Computed values

GeSiO4 (space group Pmn21) by HSE06@PBE => theoretical band gap E_g 4.86 eV